Calculated properties

## Zr$_{3}$Cu$_{4}$Ge$_{2}$ (space group #189)
r2SCAN meta-GGA results
states at the Fermi level: 0.36 per eV per atom

## GaTa$_{4}$Se$_{8}$ (space group #216)
r2SCAN meta-GGA results
states at the Fermi level: 0.56 per eV per atom

## Sr$_{2}$Zn$_{4}$In$_{3}$Sn (space group #115)
r2SCAN meta-GGA results
states at the Fermi level: 0.34 per eV per atom

## Sr$_{4}$InGe$_{3}$ (space group #25)
r2SCAN meta-GGA results
states at the Fermi level: 0.23 per eV per atom

## Hf$_{3}$Zr$_{3}$MnBi$_{2}$ (space group #189)
r2SCAN meta-GGA results
states at the Fermi level: 0.46 per eV per atom

## Pt3Zn4 (space group R-3m)
r2SCAN meta-GGA results
states at the Fermi level: 0.33 per eV per atom

## Pd$_{7}$AgGa$_{2}$ (space group #139)
r2SCAN meta-GGA results
states at the Fermi level: 0.39 per eV per atom

## CaPdAuGe$_{2}$ (space group #119)
r2SCAN meta-GGA results
states at the Fermi level: 0.41 per eV per atom

## La$_{2}$MgIr$_{3}$Sb$_{4}$ (space group #115)
r2SCAN meta-GGA results
states at the Fermi level: 0.35 per eV per atom

## ordered Zr$_{0.25}$Ti$_{0.75}$Pd$_{3}$ (space group #123)
r2SCAN meta-GGA results
states at the Fermi level: 0.30 per eV per atom

## La$_{2}$PtGa$_{3}$ (space group #69)
r2SCAN meta-GGA results
states at the Fermi level: 0.83 per eV per atom

## Sr3Hf2ZrAs6 (space group C2/m)
r2SCAN meta-GGA results
states at the Fermi level: 0.10 per eV per atom

## Nb$_{6}$VAl (space group #65)
r2SCAN meta-GGA results
states at the Fermi level: 0.94 per eV per atom

## In10RhS10 (space group Pbam)
r²SCAN+rVV10 results
states at the Fermi level: 0.040 per eV per atom

## Cr$_{2}$MnAuN (space group #25)
r2SCAN meta-GGA results
states at the Fermi level: 0.26 per eV per atom

## Cr$_{3}$Ir$_{5}$ (space group #38)
r2SCAN meta-GGA results
states at the Fermi level: 0.61 per eV per atom

## Ru2Ge (space group Pnma)
r2SCAN meta-GGA results
states at the Fermi level: 0.79 per eV per atom

## Y4Fe3Al16 (space group P4/mmm)
r2SCAN meta-GGA results
states at the Fermi level: 0.32 per eV per atom

## SrMgSn (space group #186)
r2SCAN meta-GGA results
states at the Fermi level: 0.054 per eV per atom

## CrAu$_{14}$In (space group #38)
r2SCAN meta-GGA results
states at the Fermi level: 0.30 per eV per atom

## Zr$_{6}$Fe$_{2}$Ir (space group #71)
r2SCAN meta-GGA results
states at the Fermi level: 0.82 per eV per atom

## BaMg$_{4}$Si$_{3}$ (space group #123)
r2SCAN meta-GGA results
states at the Fermi level: 0.11 per eV per atom

## Fe4Co3 (space group R-3m)
r2SCAN meta-GGA results
states at the Fermi level: 0.47 per eV per atom

## In$_{5}$Sn$_{2}$Bi$_{5}$ (space group #12)
r²SCAN+rVV10 results
states at the Fermi level: 0.52 per eV per atom

## Hf$_{4}$C$_{2}$TeSe (space group #187)
r2SCAN meta-GGA results
states at the Fermi level: 0.17 per eV per atom

## LaRh$_{3}$SnB (space group #63)
r2SCAN meta-GGA results
states at the Fermi level: 0.36 per eV per atom

## CrMnP$_{2}$ (space group #31)
r2SCAN meta-GGA results
states at the Fermi level: 0.25 per eV per atom

## HfMn$_{6}$Ga$_{6}$ (space group #44)
r2SCAN meta-GGA results
states at the Fermi level: 0.38 per eV per atom

## ZrTi2Ga (space group P2/m)
r2SCAN meta-GGA results
states at the Fermi level: 0.84 per eV per atom

## Ca$_{3}$SbO$_{6}$ (space group #12)
r2SCAN meta-GGA results
states at the Fermi level: 0.16 per eV per atom

## Rh$_{2}$Cd$_{5}$ (space group #55)
r2SCAN meta-GGA results
states at the Fermi level: 0.40 per eV per atom

## Y2PdCuAl4 (space group Amm2)
r2SCAN meta-GGA results
states at the Fermi level: 0.26 per eV per atom